Calculated properties

| formula | case | theory | remark | lowest-energy charge state with the Fermi level at the Si0.75Ge0.25 valence band edge [e] | stable defect charge state at EF = EC of Si0.75Ge0.25 [e] |
|---|---|---|---|---|---|
| a Si dangling bond (backed by two O and one Si) near the interface of SiO2 on Si0.75Ge0.25(110) strained to Si | 1.4 Å into the amorphous SiO2 from interface 1 | r²SCAN | one site in one model; shallow levels aren't counted | 1 | 0.00 |